Q: What does PBE+D3(BJ) give for CdSn₃O₄ (space group P4mm, tetragonal)?
A: The lowest optical phonon at the zone centre (negative if imaginary) is 19.57 cm⁻¹.

Q: What does GGA-PBEsol give for zinc-blende ZnSe (space group F4̄3m, cubic) (+2% strain along the [111] axis, no transverse cell relaxation)?
A: The lowest optical phonon at the zone centre (negative if imaginary) is 199.6 cm⁻¹.

Q: What does rigid-ion Morse (force field) give for cubic SrTiO3 (space group Pm-3m) (-0.5% uniaxial strain along [001])?
A: The lowest optical phonon at the zone centre (negative if imaginary) is 169.8 cm⁻¹.

Q: What does SevenNet-l3i5+D3(BJ) (machine-learned potential) give for ZB indium arsenide (ε_biax = -2% in the (001) plane)?
A: The lowest optical phonon at the zone centre (negative if imaginary) is 205.0 cm⁻¹.

Task: estimate the PET-OMat-S (machine-learned potential) result for Li₄Mn₄PAs₃ (space group P4mm, tetragonal).
Answer: lowest optical phonon at the zone centre (negative if imaginary) 44.67 cm⁻¹

Task: estimate the WC result for CuPt-ordered Ga₂PAs (ε_biax = +2% in the (0001) plane).
Answer: lowest optical phonon at the zone centre (negative if imaginary) 65.93 cm⁻¹

Task: estimate the CHGNet 0.3.0 (machine-learned potential) result for In3GaSe4 (space group I-42m) (-0.5% biaxial strain in the (001) plane).
Answer: lowest optical phonon at the zone centre (negative if imaginary) -55.63 cm⁻¹

Task: estimate the GGA-PBEsol result for MgSc₂Al (space group Fm3̄m, cubic).
Answer: lowest optical phonon at the zone centre (negative if imaginary) 212.0 cm⁻¹

Task: estimate the AM05 result for antiperovskite Ca₃PbO (space group Pm3̄m, cubic).
Answer: lowest optical phonon at the zone centre (negative if imaginary) 102.8 cm⁻¹

Task: estimate the GGA-PBEsol result for Sr₂ScNbO₆ (space group Pmm2, orthorhombic) (keeping the Ba₂ScNbO₆ lattice).
Answer: lowest optical phonon at the zone centre (negative if imaginary) -153.0 cm⁻¹, mean electronic relative permittivity 4.897 and long-wavelength refractive index (mean over directions) 2.213

Task: estimate the PET-OMat-S (machine-learned potential) result for PdPt2Ni2 (space group Imm2).
Answer: lowest optical phonon at the zone centre (negative if imaginary) 68.25 cm⁻¹

Task: estimate the rev-vdW-DF2 result for 1T-platinum diselenide (space group P3̄m1, trigonal).
Answer: lowest optical phonon at the zone centre (negative if imaginary) 160.7 cm⁻¹

Task: estimate the PET-OMAD-S (machine-learned potential) result for PbZr₃O₄F₆ (space group Fm3̄m, cubic) (P = 8 GPa).
Answer: lowest optical phonon at the zone centre (negative if imaginary) 64.67 cm⁻¹

Q: What does revPBE give for Cu₂TeSe (space group P6̄m2, hexagonal) (ε_biax = -3% in the (0001) plane)?
A: The lowest optical phonon at the zone centre (negative if imaginary) is 97.58 cm⁻¹.

Task: estimate the PET-MAD-S 1.6 (machine-learned potential) result for Mg₂SnGeN₄ (space group Pc, monoclinic).
Answer: lowest optical phonon at the zone centre (negative if imaginary) 127.6 cm⁻¹

Task: estimate the GFN1-xTB (tight binding) result for GeSi₅ (space group Imm2, orthorhombic) (+1% uniaxial strain parallel to [001]).
Answer: lowest optical phonon at the zone centre (negative if imaginary) 100.9 cm⁻¹

Task: estimate the MACE-MPA-0 (machine-learned potential) result for bismuth vanadate (BiVO₄) (space group Cmmm, orthorhombic) (remark: doubtful: it relaxed to a cell whose proportions differ from the given one's by over 8%).
Answer: lowest optical phonon at the zone centre (negative if imaginary) -54.90 cm⁻¹

Task: estimate the MACE-MPA-0 (machine-learned potential) result for Mg₄ZnSe₅ (space group C2/m, monoclinic).
Answer: lowest optical phonon at the zone centre (negative if imaginary) 55.18 cm⁻¹

Task: estimate the GGA-PBEsol result for Cs₂Pt₃S₂Se₂ (space group Fmm2, orthorhombic) (-3% uniaxial strain parallel to [100]).
Answer: lowest optical phonon at the zone centre (negative if imaginary) 42.22 cm⁻¹

Task: estimate the MACE-MPA-0 (machine-learned potential) result for Pb₂SSe (space group R3̄m, rhombohedral) (P = 1 GPa).
Answer: lowest optical phonon at the zone centre (negative if imaginary) 48.56 cm⁻¹

Q: What does GGA-PBE give for Cd₂AlNbS₆ (space group R3, rhombohedral)?
A: The lowest optical phonon at the zone centre (negative if imaginary) is 41.71 cm⁻¹.

Task: estimate the PET-MAD-S 1.6 (machine-learned potential) result for HfSi₃C₂Ge₂ (space group P3m1, trigonal).
Answer: lowest optical phonon at the zone centre (negative if imaginary) 53.27 cm⁻¹

Task: estimate the CHGNet 0.3.0 (machine-learned potential) result for WMoO6 (space group Amm2) (+2% biaxial strain in the (001) plane).
Answer: lowest optical phonon at the zone centre (negative if imaginary) -164.4 cm⁻¹

Task: estimate the PET-OMAD-S+D3(BJ) (machine-learned potential) result for HfSSe (space group P3m1) (+2% biaxial strain in the (0001) plane).
Answer: lowest optical phonon at the zone centre (negative if imaginary) 112.9 cm⁻¹